DFT results

When the band of the Si-O stretch of O bonded to Mo and Si (the lower in wavenumber of 2 such; one mode per cell) at the reacting site before the step O-H* + (O)2MoCl3* → (O)3MoCl2* + HCl (earlier: MoCl5 binds at O-H and loses Cl as HCl, then the grafted group loses Cl as HCl to another O-H) on a-SiO2 with 4.1 surface OH sites per nm² (cell covering 1.5 square nanometres) is calculated with rev-vdW-DF2 (remark: not checked against measurements; one small patch, and a learned potential made the glass; less sure, as it couples to atoms that were held), the integrated IR absorption intensity per cell, polarised along the surface normal is 14 km/mol.
When ZnO in the flat-layer P6_3/mmc-type hexagonal structure (planarity imposed), 8.33% of cation sites occupied by Cd (in-plane lattice fixed to that of wurtzite (0001) at +2% biaxial strain, one Zn44Cd4O48 special quasirandom structure) is calculated with r2SCAN meta-GGA (remark: not checked against measurements), the unit-cell dimension a is 3.332 Å and the lattice parameter c is 4.756 Å.